GaN, Mg_Ga-F_i pair, charge -1, spin 1/2, about Cs symmetry, nucleus: Ga with 4 N at 1.94 to 1.95 Å, 4.15 Å from the atom with the most spin, mean of 2 alike; HSE06; ⁶⁹Ga nuclear quadrupole coupling eQV_zz/h: -1.35 MHz; EFG asymmetry parameter η: 0.61; spin-up minus spin-down electron count in the atom's Voronoi cell: 0.002 electrons; integrated p spin density inside the atomic PAW sphere: 0.001 electrons; atomic d spin population ρd (PAW sphere): 0.001 electrons